First-principles data

We ran r2SCAN ΔSCF on r2SCAN+rVV10 geometries on a surface Si atom (bonded to 3 N, and to C of the adsorbate; 2.4 Å below the adsorbate-free surface's top heavy atom) beside reacted CO (inserted into a surface Si-N bond) on amorphous Si3N4 with 4.3 NH2 and 4.3 NH per nm² (coverage 0.86 per nm²) (remark: its lab check passed, but had no case like this; one small patch, and a learned potential made the glass; the surface is metastable, as it has a lower form; other products may be lower) and found that its Si 2p3/2 XPS binding energy referred to the vacuum level of the surface before adsorption and calibrated to a single measured peak is 104.74 eV, its binding energy offset of the silicon 2p3/2 photoemission peak from the substrate's own peak is -0.49 eV, its initial-state contribution to the substrate-referenced silicon 2p3/2 binding-energy shift is -0.53 eV and its ΔBE_final(Si 2p3/2) vs. substrate peak is 0.04 eV.
When a surface Si atom (bonded to H, 3 Co and 3 Si; level with the adsorbate-free surface's top heavy atom) beside reacted GeH4 (split into GeH2 (on Co and Si) and 2 × H (on Si)) on pristine CoSi2(111) terminated by a complete Si–Co–Si triple layer (surface coverage 0.91 nm⁻²) is calculated with RPBE ΔSCF on r2SCAN+rVV10 geometries (remark: its lab check passed, but had no case like this; other products may be lower), the Si 2p3/2 binding energy (referenced to the Fermi level, calibrated to one measured line) is 99.09 eV and the binding energy offset of the silicon 2p3/2 photoemission peak from the substrate's own peak is -0.41 eV.
We ran r2SCAN ΔSCF on r2SCAN+rVV10 geometries on a surface Si atom (bonded to 3 Si, and to N of the adsorbate; 0.3 Å below the adsorbate-free surface's top heavy atom) beside intact adsorbed NMe3 on bare Si(100), with buckled dimers (p(2×2)) (coverage 0.85 per nm²) and found that its Si 2p3/2 XPS binding energy referred to the vacuum level of the surface before adsorption and calibrated to a single measured peak is 105.03 eV, its binding energy offset of the silicon 2p3/2 photoemission peak from the substrate's own peak is 0.79 eV, its initial-state contribution to the substrate-referenced silicon 2p3/2 binding-energy shift is 0.69 eV and its ΔBE_final(Si 2p3/2) vs. substrate peak is 0.10 eV.
When α-quartz SiO2(0001) with 9.7 geminal silanols per nm² is calculated with r2SCAN ΔSCF on r2SCAN+rVV10 geometries (remark: its lab check passed, but had no case like this), the EB(Si 2p3/2) (interior site ~5 Å deep, E_vac = 0, calibrated to one experimental line) is 108.69 eV and the EB(O 1s) (interior site ~5 Å deep, E_vac = 0, calibrated to one experimental line) is 538.00 eV.
When a surface Si atom (bonded to 4 Ni and Si, and to N of the adsorbate; level with the adsorbate-free surface's top heavy atom; one of 2 alike) beside intact adsorbed benzotriazole on clean NiSi(010) surface (indexed in Pnma with b as the shortest axis) (surface coverage 0.89 nm⁻²) is calculated with r2SCAN ΔSCF on r2SCAN+rVV10 geometries (remark: its lab check passed, but had no case like this; the thin slab distorts; the surface is metastable, as it has a lower form), the Si 2p3/2 binding energy (referenced to the Fermi level, calibrated to one measured line) is 99.62 eV, the binding energy offset of the silicon 2p3/2 photoemission peak from the substrate's own peak is 0.05 eV, the initial-state contribution to the substrate-referenced silicon 2p3/2 binding-energy shift is -0.06 eV and the ΔBE_final(Si 2p3/2) vs. substrate peak is 0.11 eV.
When a Si atom (in C8H20N2Si; bonded to 2 N, and to 2 Ru of the surface) of reacted SiH2(NEt2)2 (split into C8H20N2Si (on Ru) and 2 × H (on Ru)) on bare Ru(0001) (coverage 0.63 per nm²) is calculated with RPBE ΔSCF on r2SCAN+rVV10 geometries (remark: its lab check passed, but had no case like this; other products may be lower), the Si 2p3/2 binding energy (referenced to the Fermi level, calibrated to one measured line) is 100.27 eV.
We ran r2SCAN ΔSCF on r2SCAN+rVV10 geometries on a Si atom (bonded to 3 H, and to Ti of the surface) of intact adsorbed SiH4 on bare C54-TiSi2(001) (coverage 0.64 per nm²) (remark: its lab check passed, but had no case like this; the thin slab distorts; the surface is metastable, as it has a lower form) and found that its Si 2p3/2 binding energy (referenced to the Fermi level, calibrated to one measured line) is 99.92 eV, its binding energy offset of the silicon 2p3/2 photoemission peak from the substrate's own peak is 0.95 eV, its initial-state contribution to the substrate-referenced silicon 2p3/2 binding-energy shift is 0.30 eV and its ΔBE_final(Si 2p3/2) vs. substrate peak is 0.65 eV.